Simulation summary

r2SCAN meta-GGA gives L10 TiGa (space group P4/mmm) (+2.4% biaxial strain in the (001) plane) a lowest zone-center optical phonon frequency (negative if imaginary) of 202.5 cm-1.
In the lab, unstrained BaTiO3 (P4mm) shows an electronic permittivity of 5.76 (square of refractive index). In the lab, unstrained BaTiO3 (cubic, Pm-3m) shows a refractive index of 2.42 (paraelectric phase at the Curie point). r2SCAN meta-GGA gives cubic BaTiO3 (space group Pm-3m) (+0.5% uniaxial strain along [110]) a lowest zone-center optical phonon frequency (negative if imaginary) of -235.9 cm-1, a relative permittivity ε_r (electronic contribution, averaged over directions) of 6.048 and a n_∞ (orientational average) of 2.459.
MACE-MPA-0 (machine-learned potential) predicts that Hf2Ta3V2C7 (space group R3m) has a lowest zone-center optical phonon frequency (negative if imaginary) of 67.30 cm-1.
SevenNet-l3i5 (machine-learned potential) predicts that beryllium chloride (space group P3121) has a lowest zone-center optical phonon frequency (negative if imaginary) of 46.55 cm-1.
Stillinger-Weber (force field) gives CdZn2S2Te (space group P3m1) a lowest zone-center optical phonon frequency (negative if imaginary) of 34.80 cm-1.
GGA-PBE gives zinc-blende AlP (space group F-43m) (-3% biaxial strain in the (110) plane) a lowest zone-center optical phonon frequency (negative if imaginary) of 441.6 cm-1.
CHGNet 0.3.0+D3(BJ) (machine-learned potential) gives ordered AlTe0.5Se0.25S0.25 (space group P3m1) (+1.5% biaxial strain in the (0001) plane) a lowest zone-center optical phonon frequency (negative if imaginary) of -25.75 cm-1.
PET-OMat-S (machine-learned potential) gives Mn2AlBi (space group Pmn21) a lowest zone-center optical phonon frequency (negative if imaginary) of 31.82 cm-1.
GGA-PBE gives ordered In0.5Ga0.5AlO3 (space group R3) a lowest zone-center optical phonon frequency (negative if imaginary) of 149.1 cm-1.
r2SCAN meta-GGA predicts that ordered Hf0.5Zr0.5N (space group P4/mmm) has a lowest zone-center optical phonon frequency (negative if imaginary) of 175.6 cm-1.
DFT-LDA gives beta-gallium selenide (space group P63/mmc) a lowest zone-center optical phonon frequency (negative if imaginary) of 19.40 cm-1.
SevenNet-0 (machine-learned potential) predicts that CsLaAl2Ge2 (space group Pmm2) has a lowest zone-center optical phonon frequency (negative if imaginary) of 15.55 cm-1.
GGA-PBEsol predicts that strontium sulfite (space group P21/m) has a lowest zone-center optical phonon frequency (negative if imaginary) of 95.81 cm-1.
AM05 predicts that titanium aluminide (space group P-6m2) has a lowest zone-center optical phonon frequency (negative if imaginary) of 185.1 cm-1.
PET-MAD-S 1.6 (machine-learned potential) predicts that ordered Mg0.5Cd0.25Zn0.25O (space group P4/mmm) (at 12 GPa) has a lowest zone-center optical phonon frequency (negative if imaginary) of 123.0 cm-1.
GGA-PBE gives Na4IrO4 (space group I4/m) a lowest zone-center optical phonon frequency (negative if imaginary) of 158.8 cm-1.